amorphous Al2O3 with 7.2 OH per nm², reaction MoCl5 → MoCl4* + Cl* at a full inhibitor layer of hexanethiol (bound by HexSH + OH* → C6H13S* + H2O; 4.5 per nm²), 1.11 nm² cell by rev-vdW-DF2//r2SCAN+rVV10 (remark: not checked against measurements; a higher saddle may lie on the way; a surface atom is drawn up, over an unknown barrier; an unconfirmed saddle; one patch of a glass that a learned potential made; the slab has a lower form) -> apparent activation energy relative to the separated reactants 1.29 eV, reaction barrier from the adsorbed state 1.78 eV, change in transition-state energy on inhibition, inhibited minus uninhibited, most favourable site on each surface 2.70 eV
gas-phase ion-pair formation e⁻ + Ta(NtBu)(NEtMe) → Ta(NEtMe)⁻ + NtBu⁺ (rearranged) + e⁻ by ωB97M-V//ωB97X-D3(BJ) (remark: not checked against measurements) -> 0 K thermochemical limit for the reaction 11.63 eV
amorphous InGaZnO4, Ga atom (bonded to 4 O; 3.72 Å from the defect) at an O vacancy holding one H (charge +1; as H on metal; the missing O was bonded to 2 Ga and 2 Zn; nearest metals Zn at 1.7 Å, Ga at 1.7 Å, Ga at 2.3 Å, Zn at 2.6 Å and Zn at 3.6 Å) by HSE06 on r2SCAN geometries (remark: such values missed their lab check; a learned potential made the glass) -> ⁷¹Ga quadrupole coupling constant (C_Q) -24.7 MHz
elementary step SiCl2N(CH3)2* → SiClN(CH3)2* + Cl* on the Si-terminated (011) surface of MnP-type RhSi (axes b < a < c) by rev-vdW-DF2 (remark: not checked against measurements) -> ΔE of reaction with adsorbates at infinite separation -0.40 eV
wurtzite GaN co-doped with Ca (33.3% of cation sites) and Nb (16.7% of cation sites), single-domain, fully relaxed Ga24Ca16Nb8N48 supercell, one special quasi-random structure by PBEsol (remark: the same calculation in r2SCAN+rVV10 missed its lab check; uncertain, as one strain is very soft) -> piezoelectric coefficient d31 -7.9 pm/V, piezoelectric coefficient d15 -6.4 pm/V
SiHI3 adsorbed on the Co/Si-terminated CoSi(100) surface by optB88-vdW//rev-vdW-DF2 (remark: the same calculation in rev-vdW-DF2 missed its lab check; an adsorbate has partly split; some starts fell apart, so it may be short-lived) -> adsorption energy E_ads (negative = bound) -2.85 eV, E_f [HI(g)/SiH4(g)/H2(g) reference] -4.91 eV
[Al(H3SiO4)(OH)(H2O)4]+ in water, octahedral, singlet, ligand bound by 1 O, protonated at O ×3; ligand, in any protonation state: silicate by B3LYP-D4/C-PCM with no outer waters -> O–H bond length for the most positively charged H 0.971 Å, zero-point vibrational energy 427.2 kJ mol⁻¹, number of atoms directly bonded to the aluminum atom 6
gas-phase dissociative electron attachment e⁻ + SnH3(iPr) → SnH2(iPr) + H⁻ by PBE0-D3(BJ)//ωB97X-D3(BJ) (remark: not checked against measurements) -> 0 K thermochemical limit for the reaction 2.50 eV